Computed values

Formula, Symmetry, Method, C11 [GPa], C12 [GPa], C13 [GPa], C33 [GPa], C44 [GPa], C14 [GPa]
Cu2MgCr4S8, R-3m, r2SCAN meta-GGA, 167, 56.7, 54.7, 212, 47.6, 0.4